monoclinic CrK₂P₂S₇ in C2/m by r2SCAN+rVV10 shifted to the HSE06 gap -> calculated onset–gap separation (E_onset − E_gap) 0.12 eV, direct absorption onset at α = 10 μm⁻¹ 3.58 eV, direct absorption coefficient at 589 nm 0.00 per μm, ideal solar cell efficiency η (thickness L = 0.5 μm, direct absorption) 9.2 %
orthorhombic InCs₃Sb₂ in Ibam by r2SCAN+rVV10 shifted to the HSE06 gap -> calculated onset–gap separation (E_onset − E_gap) 0.23 eV, direct absorption onset at α = 10 μm⁻¹ 1.87 eV, direct absorption coefficient at 589 nm 15 per μm, ideal solar cell efficiency η (thickness L = 0.5 μm, direct absorption) 26.2 %
orthorhombic Ag₂SeO₄ in Fddd by r2SCAN shifted to the HSE06 gap -> calculated onset–gap separation (E_onset − E_gap) 0.59 eV, direct absorption onset at α = 10 μm⁻¹ 4.41 eV, direct absorption coefficient at 589 nm 0.00 per μm, ideal solar cell efficiency η (thickness L = 0.5 μm, direct absorption) 6.9 %
rhombohedral FrAtBr₂ in R-3m by r2SCAN shifted to the HSE06 gap+SOC -> calculated onset–gap separation (E_onset − E_gap) 0.39 eV, direct absorption onset at α = 10 μm⁻¹ 4.09 eV, direct absorption coefficient at 589 nm 0.00 per μm, ideal solar cell efficiency η (thickness L = 0.5 μm, direct absorption) 8.1 %
tetragonal Sr₈As₅Cl in I-4 by r2SCAN+rVV10 shifted to the HSE06 gap -> calculated onset–gap separation (E_onset − E_gap) 0.17 eV, direct absorption onset at α = 10 μm⁻¹ 2.43 eV, direct absorption coefficient at 589 nm 2.2 per μm, ideal solar cell efficiency η (thickness L = 0.5 μm, direct absorption) 21.8 %
monoclinic CeMnO₅As in C2/c by r2SCAN+U shifted to the HSE06 gap -> calculated onset–gap separation (E_onset − E_gap) 2.78 eV, direct absorption onset at α = 10 μm⁻¹ 6.12 eV, direct absorption coefficient at 589 nm 0.00 per μm, ideal solar cell efficiency η (thickness L = 0.5 μm, direct absorption) 0.1 %
K2LiUSe4 in P2/m by r2SCAN+rVV10 shifted to the HSE06 gap -> calculated onset–gap separation (E_onset − E_gap) 0.07 eV, direct absorption onset at α = 10 μm⁻¹ 2.49 eV, direct absorption coefficient at 589 nm 1.5 per μm, ideal solar cell efficiency η (thickness L = 0.5 μm, direct absorption) 22.4 %
IrPTe in Pca21 by r2SCAN shifted to the HSE06 gap -> calculated onset–gap separation (E_onset − E_gap) 0.75 eV, direct absorption onset at α = 10 μm⁻¹ 2.47 eV, direct absorption coefficient at 589 nm 0.60 per μm, ideal solar cell efficiency η (thickness L = 0.5 μm, direct absorption) 11.7 %
CsK2TcO4 in I-42m by r2SCAN shifted to the HSE06 gap -> calculated onset–gap separation (E_onset − E_gap) 0.30 eV, direct absorption onset at α = 10 μm⁻¹ 3.06 eV, direct absorption coefficient at 589 nm 0.00 per μm, ideal solar cell efficiency η (thickness L = 0.5 μm, direct absorption) 6.0 %
La2NiPuO8 in P-1 by r2SCAN+U shifted to the HSE06 gap -> calculated onset–gap separation (E_onset − E_gap) 0.33 eV, direct absorption onset at α = 10 μm⁻¹ 2.87 eV, direct absorption coefficient at 589 nm 0.00 per μm, ideal solar cell efficiency η (thickness L = 0.5 μm, direct absorption) 11.1 %
trigonal U₂MnBa₃S₉ in P-3m1 by r2SCAN+rVV10 shifted to the HSE06 gap -> calculated onset–gap separation (E_onset − E_gap) 0.13 eV, direct absorption onset at α = 10 μm⁻¹ 2.00 eV, direct absorption coefficient at 589 nm 32 per μm, ideal solar cell efficiency η (thickness L = 0.5 μm, direct absorption) 24.3 %
orthorhombic VCu₃Te₂S₂ in Cmm2 by r2SCAN shifted to the HSE06 gap -> calculated onset–gap separation (E_onset − E_gap) 0.51 eV, direct absorption onset at α = 10 μm⁻¹ 2.03 eV, direct absorption coefficient at 589 nm 20 per μm, ideal solar cell efficiency η (thickness L = 0.5 μm, direct absorption) 18.2 %